Simulation summary

compound & symmetry & functional & shear modulus [GPa] & Young's modulus (Y) [GPa] & Poisson ratio & crystal density [g/cm^3] & K [GPa] & universal anisotropy \\
\hline
Ag3Bi3ZrSe8 & R-3m & r2SCAN+rVV10 & 21.5 & 57.2 & 0.33 & 7.26 & 55.5 & 0.84 \\
monoclinic MgSn₂F₆ & P2₁/c, #14 & r²SCAN & 7.8 & 18.6 & 0.19 & 3.73 & 8.9 & 1.9 \\